DFT results

Crystal & Symmetry & Case & Theory & Volume [Å³ per atom] \\
\hline
B3V3N8 & P-6 & -3% uniaxial strain along [1-100] & PBEsol & 9.5 \\
HfPtS$_{4}$ & P2/m & -0.8% (001) biaxial strain & optB88-vdW & 20.3 \\